1. Ca3Mg3In2Ga (space group P-62m), (10-10) surface, 13.7 Å film: DFT (PBEsol) work function 3.2 eV
2. monoclinic ordered HfS$_{1.5}$Se$_{0.5}$ (space group #11), sheet, 1L: r2SCAN+D3(BJ) cleavage energy 0.3 J/m2
3. hexagonal YScIr (space group #189): DFT (r2SCAN) density of states within about 0.2 eV of the Fermi level 1.219 states/eV per atom
4. rhombohedral ZnRhF$_{6}$ (10$\bar{1}$0) (space group #148), 4.3 Å thin film: hybrid DFT (HSE06) largest spin moment on one atom 0.693 μB
5. Heusler MnCu$_{2}$In (110), 4.3 Å thin film: hybrid DFT (HSE06) work function 4.2 eV
6. rhombohedral lanthanum lutetium oxide (LaLuO$_{3}$) (space group #148): DFT (PBEsol) elastic constant C44 47.91 GPa, Poisson's ratio (Hill average) 0.335, longitudinal speed of sound in a polycrystal 4.973 km/s, transverse speed of sound in a polycrystal 2.480 km/s, elastic Debye temperature 334.4 K
7. tetragonal Pd$_{2}$CuSn (space group #123), Pb-for-Sn substitution, dopant: Pb, 25%: hybrid DFT (HSE06) density of states within about 0.4 eV of the Fermi level 0.313 states/eV per atom
8. orthorhombic sodium ozonide (NaO$_{3}$) (space group #44), (010) slab, 13.5 Å thin film: HISS calculated band gap 0.0 eV
9. monoclinic ordered Sn$_{0.5}$Ge$_{0.5}$Bi$_{2}$Te$_{4}$ (space group #10), sheet, 1L: DFT (LDA) ionization energy 5.1 eV
10. monoclinic AuZn$_{5}$ (010) (space group #11), 8.0 Å thin film: hybrid DFT (HSE06) calculated band gap 0.0 eV
11. tetragonal BaAgCuSb$_{2}$ (100) (space group #129), 4.7 Å thin film: PET-OMat-S (machine-learned potential) surface energy 0.5 J/m2
12. TiRh6Al5 (space group Cmmm), neutral Al vacancy (site 3 of 3), 36-atom cell: rev-vdW-DF2 density of states within about 0.4 eV of the Fermi level 0.331 states/eV per atom
13. Mg2ScZn (space group P4mm), (110) surface, 8.9 Å film: DFT (LDA) (remark: doubtful: it includes the strain energy of another functional's geometry) surface energy 1.1 J/m2
14. triclinic BaWN$_{3}$ (space group #1): DFT (r2SCAN) lattice constant a 3.722 Å, lattice constant b 6.610 Å, lattice constant c 6.881 Å
15. Ba3Bi2S8 (space group P-3m1): DFT (PBEsol) formation energy -0.9 eV/atom
16. Ca6CoNiMn2O12 (space group R32): PET-OMat-S+D3(BJ) (machine-learned potential) (remark: not the ground state) elastic Debye temperature 607.3 K